DFT results

Q: What does PBEsol ΔSCF on r²SCAN+rVV10 geometries give for a surface Hf atom (bonded to 6 O; 0.9 Å below the adsorbate-free surface's top heavy atom) beside reacted Si2H6 (split into H5Si2 (on Hf and O) and H (on Hf)) on clean m-HfO₂(001) (surface concentration Γ = 0.95 nm⁻²) (remark: its lab check passed, but had no case like this; the surface is metastable, as it has a lower form; other products may be lower; less sure for a transition metal in a compound)?
A: The hafnium 4f7/2 core-electron binding energy shift (ΔCEBE) from the same level in the substrate is -0.02 eV.